Calculated properties

Crystal	Method	Remark	Result
glassy Ge-Se-As (38 at.% Se and 17 at.% As, balance Ge)	r2SCAN+rVV10	a learned potential made the glass	density 4.803 g/cm³; Young's modulus 36.2 GPa; mean coordination 3.09; mean bond length 2.463 Å; formation energy -0.0614 eV/atom
amorphous Hf59Si22Ta13La6 oxide	r2SCAN+rVV10	a learned potential made the glass	density 7.511 g/cm³; Young's modulus 114 GPa; mean coordination of the cations 5.77; mean bond length 2.047 Å; formation energy -3.46 eV/atom